First-principles data

YInH6 (space group R-3m) by PET-MAD-S 1.6 (machine-learned potential) -> Hill-averaged shear modulus G_H 31.15 GPa, aggregate Young's modulus Y (VRH) 78.92 GPa, elastic stiffness c11 119.3 GPa, elastic stiffness c12 26.66 GPa, elastic stiffness c13 22.26 GPa, elastic stiffness c33 126.9 GPa